Compound  Space group  Case  Theory  Remark  Result
Ag2MgGeTe4  I-42m  -  G₀W₀@HSE06 with spin-orbit coupling  -  signed inversion gap at the G0W0 level (negative when bands are inverted) 1.01 eV; energy margin of the topological classification (G0W0) 1.01 eV
Sn2NiO5  #63  -  r²SCAN+U+rVV10  -  calculated density 6.10 g/cm3; energy above the convex hull of competing phases 120 meV/atom
IrTiF5  #82  -  r²SCAN+U  the magnetic order is undecided  maximum magnetic moment on an individual atom 0.77 Bohr magnetons; saturation magnetic polarisation Js 0.11 T; FM stabilisation energy against the most favourable competing order 0.0 meV per magnetic atom
AuSbS3  C2/m  -  r²SCAN+rVV10  -  V/N 24 Å^3/atom
CdHf3B4  #187  -  r²SCAN, harmonic  -  lowest zone-centre optical mode frequency calculated with r2SCAN (negative if imaginary) 71 cm-1; ω_max(Γ) (r2SCAN, no LO-TO splitting) 800 cm-1; r2SCAN minimum phonon frequency ω_min over cell-doubling modes (< 0 if imaginary) 25 cm-1; largest-magnitude imaginary frequency in the r2SCAN phonon spectrum (shown as negative, 0 if none) 0 cm-1; highest lattice vibrational frequency from the r2SCAN meta-GGA 800 cm-1; r²SCAN mean phonon frequency 380 cm-1
InFe3O6  #164  -  r²SCAN+rVV10  -  bulk modulus 194 GPa
Sr6O14  #12  -  r2SCAN meta-GGA  -  calculated direct band gap 0.62 eV
Pd5CoGe3  #38  double counting: fixed, bands: r2scan, kelvin: 600  r²SCAN+DMFT at 600 K with a fixed double counting, paramagnetic  -  paramagnetic DMFT band gap 0.0 eV
Zr7N8  #2  -  r2SCAN meta-GGA  -  formation energy from the elements -1.9 eV/atom
FeNbHf2  #38  -  r2SCAN meta-GGA  -  net magnetization 0.0 Bohr magnetons per atom
2H-vanadium diselenide  #194  -  r²SCAN+rVV10  -  formation energy from the elements -0.9 eV/atom
Fe5MnB3  #63  -  r2SCAN meta-GGA  -  saturation magnetic polarisation Js 1.95 T; magnitude of the spin polarization at the Fermi level 2 %; FM stabilisation energy against the most favourable competing order 26 meV per magnetic atom
HfScYSe5  #5  -  r²SCAN+rVV10  -  calculated direct band gap 1.34 eV
InCu5O4  #13  -  r2SCAN meta-GGA  -  calculated direct band gap 0.44 eV
Ni3GaSi2  P6/mmm  -  r2SCAN meta-GGA  -  net magnetization 0.0 Bohr magnetons per atom
Nb2MnN3  #63  -  r2SCAN meta-GGA  -  formation energy from the elements -1.1 eV/atom
Zn2Ir2MgY  #44  -  the RPA on the bulk modulus (on r²SCAN's orbitals)  -  B0 (RPA) 143 GPa
Bi3RhCo  #65  -  DFT-LDA  -  calculated density 11.94 g/cm3; density of states at the Fermi energy 0.94 per eV per atom
Mn3ErB  #99  -  r2SCAN meta-GGA  -  formation energy from the elements -0.1 eV/atom
SnSr3  #176  -  r2SCAN meta-GGA  -  net magnetization 0.0 Bohr magnetons per atom
Ga2Cu3Sb3  #143  -  r²SCAN+rVV10  -  V/N 23 Å^3/atom
NaRuO5P  #15  -  r2SCAN meta-GGA  -  net magnetization 0.0 Bohr magnetons per atom
Sn2ZnAgTa2TiGe  #6  -  r2SCAN meta-GGA  -  calculated bandgap 0.0 eV
Ni4Pd11CdSe2  P4/mmm  -  r2SCAN meta-GGA  -  formation energy from the elements -0.1 eV/atom
MnCr3KH12  #1  -  r2SCAN meta-GGA  -  V/N 11 Å^3/atom
Ba3SbI3  #221  -  HSEsol  -  calculated direct band gap 1.28 eV; calculated electronic band gap Eg with SOC included 1.11 eV; calculated density 4.55 g/cm3; energy above the convex hull of competing phases 13 meV/atom
Sn7Mn8La21C12  #225  -  r2SCAN meta-GGA  -  calculated bandgap 0.0 eV
TeO (tellurium monoxide)  #4  -  r²SCAN+rVV10  -  V/N 22 Å^3/atom
Al2Nb5C3  #166  -  r²SCAN+DMFT at 600 K with a fixed double counting, paramagnetic  -  paramagnetic DMFT band gap 0.0 eV; DMFT quasiparticle mass enhancement m*/mb 1.07; DMFT Sommerfeld coefficient per mole of formula units 6.8 mJ/(mol K²); largest instantaneous local magnetic moment along one axis from DMFT 1.69 Bohr magnetons; largest PM-state long-lived site magnetic moment along one axis calculated with DMFT 0.04 Bohr magnetons
Nb3Fe2Co4Al3  P-3m1  -  GGA-PBEsol  -  formation energy from the elements -0.4 eV/atom
OsScSr2O6  #225  -  r2SCAN meta-GGA  -  V/N 13 Å^3/atom
WSnRaO6  #62  -  PET-MAD, harmonic, on a structure that the potential relaxed and DFT didn't  -  wavenumber of the lowest-lying q = 0 optical phonon computed with an ML potential (negative for an unstable mode) 48 cm-1; MLIP highest zone-center phonon frequency without the non-analytical correction 922 cm-1; phonon ω_min over cell-doubling q (ML potential, < 0 if imaginary) 32 cm-1; most negative phonon frequency (MLIP, 0 if no imaginary modes) 0 cm-1; highest phonon frequency from a machine-learned interatomic potential 927 cm-1; first moment of the normalised phonon DOS from a machine-learned potential 335 cm-1